DFT results

Within LDA+SOC, ordered InP0.5Sb0.5 (No. 160) is found to have a near-Fermi-level density of states (DOS, window half-width ≈ 0.4 eV) of 0.083 states/eV per atom.
Within DFT-PBEsol, ordered Al0.5Ga0.5P (No. 115) (1 + 1 superlattice) is found to have a Debye temperature from elastic constants of 466.4 K.
FeW (No. 221) (1 + 1 superlattice) was studied in EAM (force field), where its B0 equals 276 GPa.
Within DFT-PBEsol, AlBi2O6Sc (No. 160) (1 + 1 superlattice) is found to have a cell volume per atom of 12.6 Å^3/atom.
SnGe3Te2Se2 (Pm) was studied in rev-vdW-DF2, where its cell volume per atom equals 27.1 Å^3/atom.
Measurements on WN (δ, WC-type, P-6m2) find a formation enthalpy of -24.5 kJ/mol (298 K). Within DFT-PBEsol, tungsten mononitride (WN) (No. 194) is found to have a formation energy per atom of -0.40 eV per atom.
Within DFT (LDA), BaBrCuO2Sr (No. 160) (1 + 1 superlattice) is found to have a density ρ of 4.886 g/cm3, a mean nearest-neighbor separation of 2.235 angstrom, a cell length a of 4.086 angstrom, a length of lattice vector c of 28.23 angstrom, a mean bond length at the Ba site for 3-fold coordination of 2.487 angstrom and a mean bond length at the Sr site for 3-fold coordination of 2.422 angstrom.
Within DFT-PBE, Fe2PdPt (No. 47) is found to have a near-Fermi-level density of states (DOS, window half-width ≈ 0.4 eV) of 0.736 states/eV per atom, a spin polarization P close to the Fermi level of -46.55 % and a largest local spin magnetic moment μ_spin of 2.878 μ_B.